First-principles data

Formula & Symmetry & Theory & Result \\
\hline
BaLaNiS3 & Cmcm & r2SCAN+rVV10 & energy separation to the next valence band of the same spin 0.03 eV \\
Ba2YbBiO6 & R-3 & r²SCAN & energy separation to the next valence band of the same spin 0.04 eV \\
Cs2BaU2Se7 & I4/mmm & r2SCAN+rVV10 & energy separation to the next valence band of the same spin 0.00 eV \\
PbBeCrF6 & P1 & r2SCAN+U & energy separation to the next valence band of the same spin 0.64 eV \\
Ce$_{2}$CsBr$_{6}$ & P$\bar{3}$1m, no. 162 & r2SCAN+U & energy separation to the next valence band of the same spin 0.98 eV \\
CrGdCsS$_{3}$ & Cmcm, no. 63 & r2SCAN+rVV10 & energy separation to the next valence band of the same spin 0.06 eV \\
Na4MnGe2Se6 & C2 & r²SCAN & energy separation to the next valence band of the same spin 0.03 eV \\
ScCuTlCl$_{6}$ & C2, no. 5 & r2SCAN+rVV10 & energy separation to the next valence band of the same spin 0.09 eV \\
PuPm$_{3}$Cs$_{3}$S$_{8}$ & R$\bar{3}$m, no. 166 & r2SCAN+rVV10 & energy separation to the next valence band of the same spin 0.00 eV \\
Mg$_{3}$Co$_{3}$As$_{4}$O$_{16}$ & P2$_{1}$/c, no. 14 & r2SCAN+U & energy separation to the next valence band of the same spin 0.00 eV \\
Sc2TiSe4 & C2/m & r²SCAN & energy separation to the next valence band of the same spin 0.18 eV \\
Pu$_{3}$TeBr$_{7}$ & P3m1, no. 156 & r2SCAN+rVV10 & energy separation to the next valence band of the same spin 0.00 eV; energy separation between the spin-up and spin-down valence-band maxima 0.87 eV \\
PuBr$_{3}$·6H$_{2}$O & P2/c, no. 13 & r2SCAN+rVV10 & energy separation to the next valence band of the same spin 0.00 eV; energy separation between the spin-up and spin-down valence-band maxima 2.29 eV \\
CrLi$_{4}$SbPo$_{2}$O$_{12}$ & P1, no. 1 & r²SCAN & energy separation to the next valence band of the same spin 0.17 eV \\
AgNi2AsO6 & R3 & r2SCAN+U & energy separation to the next valence band of the same spin 0.00 eV \\
GdTlS$_{2}$ & P6$_{3}$/mmc, no. 194 & r2SCAN+rVV10 & energy separation to the next valence band of the same spin 0.68 eV \\
C22H32CoN2O10 & P1 & r2SCAN+rVV10 & energy separation to the next valence band of the same spin 0.10 eV; energy separation between the spin-up and spin-down valence-band maxima 0.04 eV \\
MnNd$_{4}$OSe$_{6}$ & P6$_{3}$mc, no. 186 & r²SCAN & energy separation to the next valence band of the same spin 0.00 eV \\
RhAgF$_{7}$ & Pnma, no. 62 & r²SCAN & energy separation to the next valence band of the same spin 0.03 eV \\
CaNiVO$_{9}$P$_{2}$ & Pnma, no. 62 & r2SCAN+U & energy separation to the next valence band of the same spin 0.00 eV \\
CrSrF$_{5}$ & P2$_{1}$2$_{1}$2$_{1}$, no. 19 & r2SCAN+U & energy separation to the next valence band of the same spin 0.00 eV \\
CuSeO4 & Pnma & r²SCAN & energy separation to the next valence band of the same spin 0.00 eV \\
Ni$_{2}$Tl$_{2}$NaF$_{7}$ & I4/mmm, no. 139 & r2SCAN+U & energy separation to the next valence band of the same spin 0.00 eV \\
V$_{2}$K$_{3}$Cl$_{7}$ & I4/mmm, no. 139 & r2SCAN+U+rVV10 & energy separation to the next valence band of the same spin 0.00 eV \\